DFT results

At the DFT-HSE06 level, an H atom in an interstitial position near the boundary between orthorhombic HfO2(100) and amorphous SiO2 (distance to interface 2 = 1.5 Å, in a-SiO2, CN(O) = 1 at q = +1, CN(Hf) = 1 and CN(Si) = 1 at q = -1) (remark: one site in one model; one charge is only metastable; the H stays a proton, with its electrons on the stack's own atoms; this method missed its lab check) shows a CTL (+1/0) relative to the o-HfO2 VBM of 6.22 eV, a (+1/0) thermodynamic charge transition level referenced to the conduction-band minimum of orthorhombic HfO2, positive downward of -0.19 eV, a Fermi level above the amorphous SiO2 VBM at which charge states +1 and 0 have equal formation energy of 6.67 eV and an E_CBM(a-SiO2) − ε(+1/0) of 0.80 eV.